First-principles data

Compound	Space group	System	Theory	Remark	Result
CrTi2Si2	P4/mbm, tetragonal	-	PBEsol	-	bulk modulus 176 GPa
GaCu2Y2	C2/c, monoclinic	(010) surface, 5.4 Å film	HSE06	doubtful: it includes the strain energy of another functional's geometry	surface energy 1.28 J/m2
Ni4Hf3Si4	Immm, orthorhombic	neutral hafnium monovacancy (12-fold site), 33-atom cell	r²SCAN	-	density of states within about 0.4 eV of the Fermi level 0.463 states/eV per atom
RhCa2F8	C2/m, monoclinic	(001) surface, 12.7 Å film	r2SCAN+D3(BJ)	-	electron affinity 6.26 eV